{"formula": "Ca4RuO6", "sg": "R-3c", "case": "uniaxially strained by -0.8% along [0001]", "xc": "PBEsol", "DOS near E_F (about ±0.4 eV) [states/eV per atom]": 0.284, "electron spin polarization in an energy window around E_F [%]": -74.79, "maximum site-projected spin moment [μB]": 1.347, "energy relative to the unstrained structure [meV atom⁻¹]": 0.546, "σ_uniaxial (tensile > 0) [GPa]": -1.719}
{"formula": "RbTl3I4", "sg": "Cmmm", "xc": "evGW@r2SCAN", "calculated lowest direct band-gap energy E_dir [eV]": 4.379}
{"formula": "ZnTiPt6", "sg": "P4/mmm", "xc": "r2SCAN", "E_f [eV per atom]": -0.70}
{"formula": "Cu3AgAl3", "sg": "P1", "case": "P1 chemical order, 42% hetero-pairs", "xc": "PET-OMAD-S (machine-learned potential)", "mean atomic volume [Å³ per atom]": 13.7}
{"formula": "HfNiCuAl", "sg": "P-3m1", "xc": "r2SCAN+rVV10", "DOS near E_F (about ±0.2 eV) [states/eV per atom]": 0.422}
{"formula": "Ni12AlP3", "sg": "P4/mmm", "xc": "r2SCAN+rVV10", "DOS near E_F (about ±0.4 eV) [states/eV per atom]": 0.735}
{"formula": "ordered RuSi0.75Ge0.25", "sg": "R3", "case": "uniaxially strained by +1.2% along [1-100]", "xc": "HSE06", "unit cell dimension c [Å]": 8.228, "calculated density [g/cc]": 8.808, "mean nearest-neighbour (NN) spacing [Å]": 2.383, "smallest first-neighbour distance of germanium [Å]": 2.403, "maximum first-shell Ge–neighbour separation r_max [Å]": 2.976, "mean strain normal to the load axis [%]": -0.319}
{"formula": "ZnY2SnN4", "sg": "I-42m", "xc": "PBEsol", "compression modulus [GPa]": 122}
{"formula": "Ru2Co4Cu", "sg": "R3m", "xc": "PBEsol", "remark": "doubtful", "magnetic moment per atom [μ_B/atom]": 0.81}
{"formula": "RbSmO2", "sg": "R-3m", "case": "uniaxially strained by -0.75% along [0001]", "xc": "HSE06", "calculated VBM–CBM gap [eV]": 0.00}
{"formula": "HfPtMn", "sg": "I4mm", "xc": "HISS", "magnetic moment per atom [μ_B/atom]": 0.00}
{"formula": "Mg2Ge2BiSb3", "sg": "C2", "xc": "PBEsol", "mean atomic volume [Å³ per atom]": 31.8}
{"formula": "IrSn2", "sg": "I4/mcm", "case": "on the lattice of CoSn2", "xc": "PBEsol", "DOS near E_F (about ±0.2 eV) [states/eV per atom]": 0.299}
{"formula": "Y4AsSb3", "sg": "Cmmm", "xc": "PBEsol", "DOS near E_F (about ±0.2 eV) [states/eV per atom]": 0.148}
{"formula": "Cu5AuSn2", "sg": "Amm2", "xc": "r2SCAN", "a-axis length [Å]": 4.290, "b-axis lattice constant [Å]": 5.723, "unit cell dimension c [Å]": 9.805, "calculated density [g/cc]": 10.38, "mean nearest-neighbour (NN) spacing [Å]": 2.642, "smallest first-neighbour distance of tin [Å]": 2.687}
{"formula": "PtIr4Al5", "sg": "P4/m", "xc": "r2SCAN", "E_f [eV per atom]": -1.02}
{"formula": "MnFe5Ni2", "sg": "I4/mmm", "xc": "PBEsol", "DOS near E_F (about ±0.4 eV) [states/eV per atom]": 1.355, "electron spin polarization in an energy window around E_F [%]": -21.87, "maximum site-projected spin moment [μB]": 2.449}
{"formula": "Fe8PtNi", "sg": "P3m1", "xc": "EAM (force field)", "remark": "without LO-TO splitting", "highest phonon wavenumber at q = 0 (without LO–TO splitting) [cm⁻¹]": 279}
{"formula": "Zr3NiO", "sg": "Cmcm", "case": "+1.5% biaxial strain parallel to (010)", "xc": "r2SCAN", "energy relative to the unstrained structure [meV atom⁻¹]": 6.513, "avg. in-plane stress (+ = tension) [GPa]": 4.271}
{"formula": "TaAs", "sg": "I41md", "case": "uniaxially strained by -2% along [100]", "xc": "optPBE-vdW", "energy relative to the unstrained structure [meV atom⁻¹]": 3.659, "σ_uniaxial (tensile > 0) [GPa]": -3.600}
{"formula": "RuCo8", "sg": "I4/mmm", "xc": "TM", "DOS near E_F (about ±0.2 eV) [states/eV per atom]": 1.152, "electron spin polarization in an energy window around E_F [%]": -45.94, "maximum site-projected spin moment [μB]": 1.710}
{"formula": "Hf4MoIr3", "sg": "I4/mmm", "xc": "vdW-DF-cx", "DOS near E_F (about ±0.2 eV) [states/eV per atom]": 0.387}
{"formula": "LiNaAl2Se4", "sg": "I-42m", "xc": "r2SCAN", "remark": "without LO-TO splitting", "highest phonon wavenumber at q = 0 (without LO–TO splitting) [cm⁻¹]": 418}
{"formula": "Zr2SiC", "sg": "P63/mmc", "xc": "vdW-DF3-opt1", "DOS near E_F (about ±0.2 eV) [states/eV per atom]": 0.357}